Simulation summary

unsupported (011) nanosheet comprising 8 cationic layers of orthorhombic Pca21-HfO2, top and bottom surfaces each with 1 adsorbed HCl per 37 Å² cell, polar direction c / r2SCAN+rVV10 (remark: not checked against measurements; includes the effect of the field from its faces' net charge; it may have no barrier to the lower form; rough, as the bare film leaves this phase; only metastable) / adsorption energy per HCl relative to the bare film (negative if favorable): -1.713 eV